Calculated properties

formula  space group  functional  result
Sr8In  I4/mmm  DFT (r2SCAN)  orbital-resolved DOS at E$_{F}$ for Sr 4d (eV⁻¹ per Sr atom) 0.61; orbital-resolved DOS at E$_{F}$ for In 5s (eV⁻¹ per In atom) 0.021; orbital-resolved DOS at E$_{F}$ for In 5p (eV⁻¹ per In atom) 0.86
CoCr4Te8  P-3m1  DFT (r2SCAN)  orbital-resolved DOS at E$_{F}$ for Co 3d (eV⁻¹ per Co atom) 0.18; orbital-resolved DOS at E$_{F}$ for Cr 3d (eV⁻¹ per Cr atom) 0.27; orbital-resolved DOS at E$_{F}$ for Te 5s (eV⁻¹ per Te atom) 0.015; orbital-resolved DOS at E$_{F}$ for Te 5p (eV⁻¹ per Te atom) 0.34
Ge2 Rh1 Sr2  C2/m  DFT (r2SCAN)  orbital-resolved DOS at E$_{F}$ for Sr 4d (eV⁻¹ per Sr atom) 0.32; orbital-resolved DOS at E$_{F}$ for Rh 4d (eV⁻¹ per Rh atom) 0.44; orbital-resolved DOS at E$_{F}$ for Ge 4s (eV⁻¹ per Ge atom) 0.020; orbital-resolved DOS at E$_{F}$ for Ge 4p (eV⁻¹ per Ge atom) 0.37
Ac2 Ge1 Te1  R$\bar{3}$m  r²SCAN+rVV10  orbital-resolved DOS at E$_{F}$ for Ac 6d (eV⁻¹ per Ac atom) 0.034; orbital-resolved DOS at E$_{F}$ for Ac 5f (eV⁻¹ per Ac atom) 0.011; orbital-resolved DOS at E$_{F}$ for Ge 4s (eV⁻¹ per Ge atom) 0.00; orbital-resolved DOS at E$_{F}$ for Ge 4p (eV⁻¹ per Ge atom) 0.088; orbital-resolved DOS at E$_{F}$ for Te 5s (eV⁻¹ per Te atom) 0.00; orbital-resolved DOS at E$_{F}$ for Te 5p (eV⁻¹ per Te atom) 0.017
B2 La3 Rh7  I4/mmm  DFT (r2SCAN)  orbital-resolved DOS at E$_{F}$ for La 5d (eV⁻¹ per La atom) 0.27; orbital-resolved DOS at E$_{F}$ for La 4f (eV⁻¹ per La atom) 0.036; orbital-resolved DOS at E$_{F}$ for Rh 4d (eV⁻¹ per Rh atom) 0.89; orbital-resolved DOS at E$_{F}$ for B 2p (eV⁻¹ per B atom) 0.15
Y3Au  Cmcm  DFT (r2SCAN)  orbital-resolved DOS at E$_{F}$ for Y 4d (eV⁻¹ per Y atom) 0.85; orbital-resolved DOS at E$_{F}$ for Au 5d (eV⁻¹ per Au atom) 0.060
Co1 Ga1 Ir1 Mg1  F$\bar{4}$3m  DFT (r2SCAN)  orbital-resolved DOS at E$_{F}$ for Co 3d (eV⁻¹ per Co atom) 0.33; orbital-resolved DOS at E$_{F}$ for Ir 5d (eV⁻¹ per Ir atom) 0.22; orbital-resolved DOS at E$_{F}$ for Ga 4s (eV⁻¹ per Ga atom) 0.033; orbital-resolved DOS at E$_{F}$ for Ga 4p (eV⁻¹ per Ga atom) 0.22
In1 Pd6 Sc5  Immm  DFT (r2SCAN)  orbital-resolved DOS at E$_{F}$ for Sc 3d (eV⁻¹ per Sc atom) 0.66; orbital-resolved DOS at E$_{F}$ for Pd 4d (eV⁻¹ per Pd atom) 0.19; orbital-resolved DOS at E$_{F}$ for In 5s (eV⁻¹ per In atom) 0.076; orbital-resolved DOS at E$_{F}$ for In 5p (eV⁻¹ per In atom) 0.55